Calculated properties

K5H4F (Immm) | r2SCAN+rVV10 | m_e* 0.66 m₀
SrInBF6 (P1) | vdW-DF | m_e* 0.92 m₀
KNa3H4S4 (P1) | TASK | m_e* 0.65 m₀
Rb2Li4Br5Cl (C2) | MS1 | m_e* 0.40 m₀
SrRuFeO6 (P312) | HLE17 (remark: doubtful) | m_e* 5.67 m₀
BaPdO3 (P6_3mc) | r2SCAN+rVV10 | m_e* 1.29 m₀
MgPbTeSe (P-1) | DFT (r2SCAN) | m_e* 0.27 m₀
Pb5S3Te2 (R-3m) | HISS (remark: doubtful) | m_e* 0.18 m₀
Ba2SrNb2O8 (R-3m) | DFT (PBEsol) | m_e* 0.43 m₀
MgZn3S2TeSe (Pm) | TASK | m_e* 0.24 m₀
PbN3Br (P2_1/m) | DFT (PBEsol) | m_e* 0.95 m₀
CsLiCdO2 (P-1) | r2SCAN+D4 | m_e* 0.36 m₀
GaGeO3 (P-31m) | DFT (PBEsol) | m_e* 0.27 m₀
RaCaScSbO6 (F-43m) | DFT (r2SCAN) | m_e* 0.57 m₀
Pb2GeBr6 (P-31m), sheet, 2 layers | rVV10 | m_e* 0.30 m₀
Sr2SiO4 (Fddd) | HISS | m_e* 0.44 m₀
RbCl2F (Cm) | DFT (r2SCAN) | m_e* 1.21 m₀
Cs2CaCd2S4 (C2/m) | DFT (LDA) | m_e* 0.25 m₀
Ge2ZrF8 (C2/m), sheet, 3 layers | hybrid DFT (HSE06) (remark: doubtful) | m_e* 2.88 m₀
Na4AlGa3P4H4 (Cm) | DFT (r2SCAN) (remark: doubtful) | m_e* 0.44 m₀
MnS2O6F2 (P-3), ultrathin sheet, layer number N = 1 | r2SCAN+rVV10 (remark: doubtful) | m_e* 8.14 m₀
Rb2TeBr4I2 (I4/m) | BEEF-vdW | m_e* 0.61 m₀
CdMgZn4O6 (Cm) | DFT (LDA) | m_e* 0.14 m₀
Zn2PCl (I-42d) | hybrid DFT (HSE06) | m_e* 0.21 m₀
Ge3AsP2 (C2/m) | r2SCAN+D3(BJ) | m_e* 0.38 m₀
Y2BiCu3O6 (C2/m) | DFT (LDA) (remark: doubtful) | m_e* 2.12 m₀
RbNaSe (P4/nmm) | LAK | m_e* 0.27 m₀
Sr2MgS3 (P-3m1) | DFT (r2SCAN) | m_e* 0.44 m₀
Zn5SSe3Te (R3m) | DFT (PBEsol) | m_e* 0.09 m₀
Li2TlI2Cl (I-42m) | DFT (PBEsol) | m_e* 0.42 m₀
Ti4Ni3PtGe4 (P-43m) | DFT (r2SCAN) | m_e* 0.82 m₀
K2CuCoH6 (P-3m1) | DFT (PBEsol) | m_e* 0.80 m₀